## C13H18N4S in P-1
r2SCAN+rVV10 results
elastic modulus c11: 16.5 GPa
elastic modulus c12: 5.6 GPa
elastic modulus c13: 9.0 GPa
elastic modulus c22: 18.9 GPa
elastic modulus c23: 9.4 GPa
elastic modulus c33: 16.0 GPa